Simulation summary

Task: estimate the r²SCAN result for a (10-11) slab of ordered NiSe0.5S0.5 (R3m).
Answer: surface formation energy 0.58 J/m^2

Q: What does r²SCAN give for a (0 0 1) slab of SrCaZrTiN4 (P4mm)?
A: The surface formation energy is 0.94 J/m^2.